| formula | case | theory | remark | result |
|---|---|---|---|---|
| bare monoclinic HfO2(-111) | surface Hf atom (bonded to 6 O, and to Cl of the adsorbate; 1.4 Å below the adsorbate-free surface's top heavy atom; one of 4 alike) beside intact adsorbed ZrCl4, coverage 0.76 per nm² | r2SCAN+rVV10 | partly dissociated, with a bond stretched by over 18% | d_min(Hf–O) 2.08 Å; longest Hf-O bond distance 2.17 Å; d(Hf–Cl_ads) 2.73 Å |
| amorphous oxide of Ga and Zn in the atomic ratio 1:1 | H atom (neighbours Zn at 1.63 Å (which has 3 O), Ga at 1.64 Å (3 O); nearest O at 2.54 and 2.66 Å) at an O vacancy holding two H (charge +2; as one H on metal and a hydroxyl; the missing O was bonded to 2 Ga and 1 Zn; nearest metals Ga at 1.7 Å, Ga at 2.1 Å, Zn at 2.2 Å, Zn at 3.3 Å and Zn at 3.5 Å) | LAK on r2SCAN geometries | such values missed their lab check, which had only other elements; a learned potential made the glass | ²H quadrupole coupling constant C_Q 0.114 MHz; asymmetry parameter η of the electric field gradient tensor 0.02 |
| B–N bond cleavage in adsorbed BN, leaving B* and N*, on NiSi2(111) with Si termination | - | RPBE//rev-vdW-DF2 | the surface itself rearranges | intrinsic activation energy of the surface step, from the adsorbed reactant 2.23 eV |
| free-standing SnO2(110) thin film (rutile, P42/mnm, 4 cation layers) | pristine surface | one-shot HSE06 on r2SCAN+rVV10 orbitals and geometries | not checked against measurements; a one-shot gap may be too wide; the k-mesh can miss a band edge | electron affinity measured from the bulk EC to the mean of the two surface vacuum levels 6.32 eV |
| gaseous Co(MeCp)⁺ | quartet, cation of: (methylcyclopentadienyl)cobalt | ωB97X-D3(BJ) | - | charge on the Co atom from Hirshfeld population analysis (HPA) 0.66 e; q_Hirshfeld(MeCp) 0.34 e; Hirshfeld spin population on the Co atom 2.51; methylcyclopentadienyl Hirshfeld spin population 0.49 |
| AlMe3 adsorbed on bare wurtzite ZnO(10-10) | coverage 0.75 per nm², reacted: split into AlC2H6 (on O and Zn) and CH3 (on Zn), 1 Al-C bond opened | RPBE-D3//r2SCAN+rVV10 | not checked against measurements; counts from the monomer, though the vapour can be largely dimers; other products may be lower | E_ads for reactive adsorption from the gas phase (negative if exothermic) -2.85 eV |
| low-density amorphous InGaZnO4 (5.53 g/cm³) | O atom (neighbours Ga at 1.85 Å (which has 4 O), Ga at 1.86 Å (3 O), In at 2.22 Å (5 O); 3.1 Å from the defect) at an O vacancy (charge +1; the missing O was bonded to 2 In and 1 Ga; nearest metals Ga at 1.8 Å, In at 2.4 Å, In at 3.0 Å, Zn at 3.1 Å and In at 3.4 Å) | LAK on r2SCAN geometries | a learned potential made the glass; it may ionize in a larger cell; this form is never the stable one in HSE06 | s-orbital spin population in the atom's PAW sphere 0.009 electrons; np↑ − np↓ within the atomic PAW sphere 0.035 electrons |
| amorphous Al2O3 with 7.2 OH per nm² | Al atom (in C2H6Al; bonded to 2 C, and to 2 O of the surface) of reacted AlMe3 (split into C2H6Al (on O) and CH3 (on Al)), coverage 0.90 per nm² | r2SCAN ΔSCF on r2SCAN+rVV10 geometries | not checked against measurements; one small patch, and a learned potential made the glass; the surface is metastable, as it has a lower form; other products may be lower | Al 2p3/2 CLS (ref. Al bonded to 3 C in TMAl gas) -0.99 eV; initial-state part of the Al 2p3/2 shift (relative to Al bonded to 3 C in gaseous AlMe3) 0.00 eV; final-state (screening) part of the Al 2p3/2 shift (relative to Al bonded to 3 C in gaseous AlMe3) -0.99 eV |
| the gas-phase reaction LaCp2(vinyl) → LaCp2 + vinyl | - | ωB97M-V//PBE0-D3(BJ) | not checked against measurements | ΔH_diss(298 K) of the bond 339.4 kJ/mol; Gibbs energy change on reaction at 298 K and 1 bar 293 kJ/mol; Gibbs energy change on reaction at 500 K and 1 bar 260 kJ/mol; Gibbs energy change on reaction at 700 K and 1 bar 227 kJ/mol |
| Gd-doped wurtzite Ga0.75Sc0.25N with Gd on 8.33% of cation sites | zero stress, one Ga32Sc12Gd4N48 special quasirandom structure (SQS), single-domain | r2SCAN+rVV10 | not checked against measurements | piezoelectric tensor element e33 1.87 C/m²; piezoelectric tensor element e31 -0.56 C/m²; piezoelectric tensor element e15 -0.30 C/m²; e31,f piezoelectric coefficient of a substrate-clamped film -1.54 C/m² |
| H-passivated Si(111) surface with one H bonded to each top-layer Si | band of the N-C stretch of CH3 bonded to N (mixed with the C-C stretch of CH3 bonded to C; 3 modes per cell) at the reacting site after the step Si-H* + Hf(NEtMe)4 → Si-Hf(NEtMe)3* + HNEtMe, cell area 1.2 nm² | r2SCAN+rVV10 | the product may have lower forms | mean bond distance of the stretching bonds 1.454 Å; Cartesian IFC between the bonded atoms in the bond direction 19.5 eV/Å²; contribution of the assigned motion to the band 30 % |
| bare Co(0001) | intact adsorbed MeOH, coverage 1.19 per nm² | r2SCAN on r2SCAN+rVV10 geometries | - | work function with the adsorbate present 4.06 eV |